{"compound": "monoclinic CsGdSSe", "space_group": "P2/m", "method": "LDA", "maximum local spin moment [μB]": 6.907}
{"compound": "tetragonal Co₂Si₂Ta", "space_group": "I4/mmm", "method": "r2SCAN+rVV10", "remark": "doubtful: the average over energy may be far from the value at the Fermi level itself, and can even change the other way", "N(E) within ~0.2 eV of EF [states/eV per atom]": 0.417}